DFT results

[HSE06 on r2SCAN geometries] amorphous In-Ga-Zn-O (In:Ga:Zn = 2:1:2), O atom (bonded to 2 In and 1 Zn; 2.49 Å from the defect) at interstitial H (charge -1; as H on metal; nearest metals Zn at 1.6 Å, In at 2.1 Å, Zn at 2.5 Å, Ga at 2.5 Å and Zn at 3.2 Å) (remark: such values missed their lab check; a learned potential made the glass; usually not the lowest form at this charge; includes a lasting rearrangement of the glass): ¹⁷O quadrupole coupling constant (C_Q) = 5.17 MHz
[PBEsol] Ca-doped m-Hf0.5Zr0.5O2 (P21/c), 3.12 cat% Ca, with 1.56% compensating O vacancies, -1% biaxial strain relative to the polar phase's (001) plane, lowest-energy orientation for this phase, one Zr16Hf15CaO63 SQS cell (remark: not checked against measurements): smallest pseudocubic lattice constant = 4.988 Å, middle pseudocubic lattice parameter = 5.192 Å, longest pseudocubic lattice constant = 5.332 Å
[r2SCAN] CuAu-I ordered In0.5Ga0.5As, pair made of a vacant In site and an interstitial H atom, ordered phase of the alloy, minimum-energy defect configuration at each q (remark: not checked against measurements): relaxation volume in charge state 0 = -19.1 Å³, dE_f/dε for biaxial strain in the (001) plane, tension positive, q = 0 = 180 meV/%, formation energy change per unit tensile strain under uniaxial stress along [100] (tetragonal axes), lowest value over orientations, q = 0 = 22 meV/%, maximum strain derivative of the defect formation energy over orientations, uniaxial tension along [100] of the tetragonal cell, charge state 0 = 155 meV/%
[r2SCAN+rVV10] RuCpEt(CO)2 adsorbed on bare monoclinic WO3(001), non-dissociative adsorption, θ = 0.92 nm⁻² (remark: not checked against measurements): ΔE_ads (negative means binding) = -1.10 eV